| crystal | space group | system | functional | result |
|---|---|---|---|---|
| Ag-Cu-Sn compound Ag5CuSn2 | Pm, No. 6 | - | GGA-PBE | DOS near E_F (about ±0.2 eV) 0.278 states/eV per atom |
| Bi2Pd | I4/mmm | - | DFT-LDA | DOS near E_F (about ±0.2 eV) 0.392 states/eV per atom; average Fermi velocity 9.155 10⁵ m/s |
| CsCl-type SiRu | - | biaxial ε_∥ = +1.6%, (001) plane | r²SCAN | DOS near E_F (about ±0.2 eV) 0.112 states/eV per atom |
| TiGeSi | C2/c | +2% uniaxial strain along [001] | WC | DOS near E_F (about ±0.2 eV) 0.389 states/eV per atom |
| body-centered cubic Nb | - | - | GGA-PBE | DOS near E_F (about ±0.2 eV) 1.550 states/eV per atom; average Fermi velocity 5.550 10⁵ m/s |
| barium mercury cobalt oxide Ba2HgCoO4 | P4/mmm, No. 123 | - | GGA-PBEsol | DOS near E_F (about ±0.2 eV) 0.358 states/eV per atom; electron spin polarization in an energy window around E_F -49.91 %; largest on-site spin moment 1.627 μ_B |
| zirconium tungsten carbide ZrW3C4 | R-3m, No. 166 | - | GGA-PBEsol | DOS near E_F (about ±0.2 eV) 0.412 states/eV per atom; modulus of rigidity (Hill average) 187.8 GPa; Hill Young's modulus E_H 477.5 GPa; elastic stiffness coefficient c11 578.1 GPa; elastic stiffness coefficient c12 203.1 GPa; elastic stiffness coefficient c13 258.0 GPa |
| Fe-Co-Pd-Mn compound FeCoPdMn | Pmmm, No. 47 | - | BLYP | DOS near E_F (about ±0.2 eV) 1.606 states/eV per atom; average Fermi velocity 2.550 10⁵ m/s; electron spin polarization in an energy window around E_F 16.73 %; largest on-site spin moment 2.181 μ_B |